First-principles data

formula & symmetry & method & longest distance from Gd to its first shell of neighbours [Å] \\
\hline
GdPd & Cmcm & DFT (PBEsol) & 2.999 \\